First-principles data

compound; space group; experimental value; functional; ΔE_f [eV atom⁻¹]
TlPb6S7; R-3; -; r2SCAN meta-GGA; -0.60
LiCaAlN2; P21/c, monoclinic; -; r2SCAN+rVV10; -1.27
NaIn(CO3)2; R-3, rhombohedral; -; HSE06 hybrid DFT; -1.65
RbNa3Mg4F12; Im-3; -; r2SCAN meta-GGA; -3.51
quadruple perovskite CaCu3Mn4O12; Im-3, cubic; -; r2SCAN+U; -1.73
B2 LaMg; Pm-3m, cubic; formation enthalpy = -24.3 kJ/mol (β-brass type, 292 K); r2SCAN+rVV10; -0.12
Ba2Be3N3Cl; P321; -; r2SCAN+rVV10; -1.23
Ta2Pt2GaAl; R3m; -; HSE06 hybrid DFT; -0.79
Ni3InH; Pm-3m, cubic; -; r2SCAN meta-GGA; -0.14
bismuth antimonide; Fm-3m, cubic; -; r2SCAN+rVV10; 0.04
beta-barium borate; -; -; r2SCAN meta-GGA; -2.89
Be2TiN2; P-3m1, trigonal; -; r2SCAN+rVV10; -1.28
Li2MgAu3; P4/mmm, tetragonal; -; r2SCAN meta-GGA; -0.56
InGeTe3; R-3, rhombohedral; -; HSE06 hybrid DFT; -0.27
LiRhTiO4; Imma, orthorhombic; -; r2SCAN+rVV10; -2.30
LuS3; Cmcm, orthorhombic; -; r2SCAN+rVV10; -1.31
ScRuAs; Pnma, orthorhombic; -; DFT (PBE); -0.90
MgF6; I4/mmm, tetragonal; -; r2SCAN meta-GGA; -1.47
BiAlBr6; R3, rhombohedral; -; r2SCAN+rVV10; -1.02
LiMn2FeO6; R3; -; r2SCAN+U; -1.92
ThC2; I4/mmm; ThC2 (monoclinic, C2/c): formation enthalpy = -117.2 kJ/mol, or -0.4049 eV/atom (298 K); r2SCAN meta-GGA; -0.36
Na2Pt; I4/mcm, tetragonal; -; r2SCAN meta-GGA; -0.20
RbSb2F7; P21/m, monoclinic; -; r2SCAN meta-GGA; -2.63
Zr2CuAl; Fm-3m, cubic; -; DFT (PBE); -0.27
KBi; P4/mmm, tetragonal; -; r2SCAN+rVV10; -0.44
Li2TiWO6; R3; -; DFT (PBEsol); -2.53
BaAu3Ga; P4/nmm; -; r2SCAN meta-GGA; -0.64
NaBrCl2; R-3m, rhombohedral; -; r2SCAN meta-GGA; -1.07
cubic antiperovskite Ca3PN; -; -; r2SCAN+rVV10; -1.25
TiNb2; C2/m; -; r2SCAN meta-GGA; 0.03
cadmium selenocyanate; P21/c, monoclinic; -; r2SCAN meta-GGA; 0.19
KLuS2; R-3m; -; r2SCAN meta-GGA; -2.14